First-principles data

formula  case  theory  remark  result
the Ru adatom on hcp Ru(10-12)  in a larger cell of 128 sites, ideal cut, lowest-energy termination  RPBE  not checked against measurements; uses lower magnetic states in which it wasn't relaxed  energy of formation relative to the bulk 0.43 eV
Al(acac) adsorbed on Ir(111)  acac: acetylacetonate  r²SCAN+rVV10//rev-vdW-DF2  the same calculation in rev-vdW-DF2 missed its lab check  formation energy (reference phases: Al(s), CH$_{4}$(g), H$_{2}$O(g), H$_{2}$(g)) 1.80 eV
CCCHO on the (321) surface of molybdenum  -  rev-vdW-DF2  this method missed its lab check  formation energy E$_{f}$ with respect to gaseous CH$_{4}$, H$_{2}$O and H$_{2}$ 1.90 eV
one added water molecule (whole or as two hydroxyls) in amorphous In-Ga-Zn oxide (In:Ga:Zn = 5:1:3)  at a site beside a void where it rests at charge 0 as two hydroxyls, with O bonded to Zn at 1.93 Å, In at 2.14 Å, and O bonded to In at 2.18 Å, Zn at 2.22 Å, In at 2.25 Å, Fermi level at the conduction band minimum, against water vapour  HISS  a learned potential made the glass; not checked against measurements, and a related check on crystals missed; without dispersion; one site in one model  charged-state formation energy (q = 0) -0.71 eV
single N-for-O substitution in a low-density model of amorphous InGaZnO$_{4}$ at 5.53 g/cm³  E$_{F}$ = E$_{C}$, μ = ½E(N$_{2}$) and ½E(O$_{2}$), site with original d(O–Ga) = 1.86 Å, d(O–Zn) = 1.96 Å, d(O–In) = 2.11 Å  HSE  a learned potential made the glass; not checked against measurements, and a related check on crystals missed; a single hole may be bound too weakly; one site in one model  charged-state formation energy (q = 0) 4.48 eV
SiH2Cl adsorbed on Ni/Si-terminated NiSi(111) precovered with 2.6 Si per nm²  1.16 nm² cell  rev-vdW-DF2  this method missed its lab check on clean surfaces  formation energy E$_{f}$ with respect to gaseous SiH$_{4}$, HCl and H$_{2}$ -1.47 eV; E$_{ads}$ − E$_{ads}$(clean surface), positive if weaker 0.30 eV
SiN(CH3)2 adsorbed on Si-terminated ZrSi2(021) (axes c < a < b)  -  optB88-vdW//rev-vdW-DF2  the same calculation in rev-vdW-DF2 missed its lab check  reaction energy of formation from gaseous CH$_{4}$, NH$_{3}$, SiH$_{4}$ and H$_{2}$ 0.50 eV